We ran GGA-PBEsol on BeHgMnTe3 (Imm2) (remark: not the ground state; without LO-TO splitting) and found that its highest zone-center phonon is 430 cm-1. When AlSiSe (R-3m) is calculated with rVV10, the lowest optical phonon at the zone centre (negative if imaginary) is 54.86 cm⁻¹, the mean lattice thermal conductivity at 300 K is 22.00 W/(m K), the lattice thermal conductivity across the c axis at 300 K is 31.72 W/(m K) and the mean lattice thermal conductivity at 300 K with a single isotope of each element is 24.25 W/(m K). When CsBi2F7 (Cmmm) (at 5 GPa) is calculated with GGA-PBEsol, the theoretical band gap is 3.69 eV. When PdNiF6 (R-3) (sheared by +2.25% between the [0001] and [11-20] axes) is calculated with HSE, the largest spin moment on one atom is 1.792 μB, the energy relative to the unstrained cell is 0.991 meV/atom and the shear stress is 1.160 GPa.